First-principles data

crystal	symmetry	system	functional	remark	result
La2Li3AlSn4	P-4m2	-	PET-OMAD-S (machine-learned potential)	-	Voigt–Reuss–Hill shear modulus 28.64 GPa; VRH-averaged elastic modulus E 72.24 GPa; C11 84.23 GPa; C12 37.35 GPa; C13 33.03 GPa; C33 78.92 GPa
C8H8O2Te2	P-1	-	rev-vdW-DF2	-	calculated electronic band gap 0.61 eV
Ti2Cr2C3	R3m	-	MACE-MPA-0 (machine-learned potential)	-	average volume per atom 10.0 A^3/atom
SrAg2Se2	C2/c	-	LDA	-	electron effective mass 0.15 m0
Zr3Bi2Sn	Cmcm	-	GGA-PBEsol	-	E_form -0.44 eV atom⁻¹
SbCl5	P21/c	at 2 GPa	vdW-DF3-opt2	-	electron effective mass 0.74 m0
ZnHgSb	P63mc	-	PBEsol+D3(BJ)	doubtful	N(E) within ~0.2 eV of EF 0.452 states/eV per atom
SbCl3	P-31m	-	HSEsol	-	calculated electronic band gap 3.19 eV